Simulation summary

When a Ga dangling bond (backed by three N) (charge 0; spin moment 1 μB; 0.6 Å into the GaN from the interface; nearest its centre are Ga at 0.0 Å, N at 2.0 Å and N at 2.0 Å) in a stack of SiO2 on GaN(1-100) is calculated with PBEsol on HSE06 geometries (remark: atoms' shifts narrowly missed their lab check; one small model of the interface), the change in initial-state Ga 2p binding energy caused by the defect at one atom 0.0 Å from its centre is 0.23 eV, the initial-state ΔBE(N 1s) due to the defect (single atom, lower ΔBE of 2 site types 2.0 Å from defect center) is 0.03 eV, the defect-induced N 1s BE shift without final-state effects (mean of 2 atoms 2.0 Å from the defect center, higher signed value of the 2 site types there) is 0.09 eV, the change in initial-state Si 2p binding energy caused by the defect at one atom 3.0 Å from its centre is 0.04 eV, the change in initial-state Ga 2p binding energy caused by the defect at one atom 3.1 Å from its centre is 0.00 eV and the mean initial-state Ga 2p core-level shift (CLS) in binding energy due to the defect for 4 atoms at 3.2 Å from its centre is 0.02 eV.